Calculated properties

When a nitrogen atom occupying an oxygen lattice site complexed with a zinc vacancy (N_O–V_Zn) in IGZO in P2/m, monoclinic (no cation disorder, O site with first shell of 2 Ga + 2 Zn at mean distance 1.99 Å, net spin moment 2 μB in charge state +1 and 1 μB in charge state 0) is calculated with HISS (remark: one charge is never the lowest (negative U); such values missed their lab check), the Franck-Condon photoionization energy for electron release from charge 0 is 2.68 eV and the E_em for hole capture at q = 0 (vertical, if radiative) is 1.36 eV.
When a zinc substitutional complexed with interstitial chromium (Zn_Si–Crᵢ) in silicon (spin magnetic moments of 4 and 5 μB in charge states 0 and -1, respectively) is calculated with r2SCAN meta-GGA (remark: such energies were too low in their lab check), the Franck-Condon photoionization energy for electron release from charge -1 is 0.18 eV, the E_em for hole capture at q = -1 (vertical, if radiative) is 0.60 eV and the optical ionization energy (vertical) for hole detrapping from charge 0 is 0.73 eV.
We ran HSE06 hybrid DFT on interstitial tungsten (Wᵢ) in m-hafnium oxide (spin magnetic moments of 1 and 0 μB in charge states -3 and -4, respectively) (remark: one charge is never the lowest (negative U); such energies were too low in their lab check) and found that its Franck-Condon photoionization energy for electron release from charge -4 is 1.20 eV.
We ran DD-r2SCAN on La on Hf's site in HfZrO4 in Pc (net spin 3 μB at charge +2 and 2 μB at charge +1) (remark: the same atoms are lower as another defect; the spin is unsure; the host also self-traps holes; such values missed their lab check) and found that its optical ionization energy (vertical) for hole detrapping from charge +2 is 2.12 eV.
When an yttrium vacancy (V_Y) in bixbyite yttrium oxide (Y site surrounded by 6 O atoms averaging 2.28 Å away, m_tot(q = +2) = 3 μB, m_tot(q = +1) = 2 μB) is calculated with HSE06 hybrid DFT (remark: the spin is unsure; the host also self-traps holes; such energies were too low in their lab check), the optical ionization energy (vertical) for hole detrapping from charge +2 is 1.89 eV.
We ran DD-r2SCAN on interstitial nitrogen (Nᵢ) in monoclinic zirconia in P2₁/c, monoclinic (spin magnetic moments of 0 and 1 μB in charge states -1 and -2, respectively) (remark: a lower electronic state was found; one charge is never the lowest (negative U); such values missed their lab check) and found that its Franck-Condon photoionization energy for electron release from charge -2 is 4.57 eV.
We ran HISS on a manganese atom occupying a titanium lattice site (Mn_Ti) in tetragonal strontium titanate in I4/mcm, tetragonal (spin magnetic moments of 4 and 5 μB in charge states -1 and -2, respectively) (remark: depends on the cell's size; may include a distortion of the host itself; such values missed their lab check) and found that its Franck-Condon photoionization energy for electron release from charge -2 is 2.48 eV and its E_em for hole capture at q = -2 (vertical, if radiative) is 1.58 eV.